Computed values

[r²SCAN] Ce3Pt3InSn2 (space group Amm2): volume = 23 Å³/atom
[r²SCAN] La3Rh9P2 (space group P-3m1): volume = 17 Å³/atom
[r²SCAN] Ti4Pd (space group I4/mmm): volume = 17 Å³/atom
[r²SCAN] RbBa2SbO5 (space group Immm): volume = 18 Å³/atom
[r²SCAN] PuHfF6 (space group Fm-3m): volume = 22 Å³/atom
[r2SCAN+U+rVV10] Cs2Mn3Cl8 (space group C2/m): volume = 30 Å³/atom
[r2SCAN+rVV10] Nd12C6I17 (space group C2/c): volume = 33 Å³/atom
[r²SCAN] NaScZrO4 (space group Pmc21): volume = 12 Å³/atom
[r²SCAN] CoRh2Al3 (space group P4/mmm): volume = 13 Å³/atom
[r²SCAN] YFe2Co9 (space group P4/mbm): volume = 12 Å³/atom
[r2SCAN+rVV10] HgInSeCl (space group P3m1): volume = 32 Å³/atom
[r²SCAN] Ti2Pd5Cu (space group I4/mmm): volume = 15 Å³/atom
[r2SCAN+U] Ni2PaO6 (space group C2/m): volume = 11 Å³/atom
[r2SCAN+rVV10] Fr2PdP2 (space group Cmcm): volume = 33 Å³/atom
[r²SCAN] La5PdGa4 (space group P4/mmm): volume = 26 Å³/atom
[r2SCAN+U+rVV10] (NH4)2V(NH3)Cl5 (space group Pnma): volume = 12 Å³/atom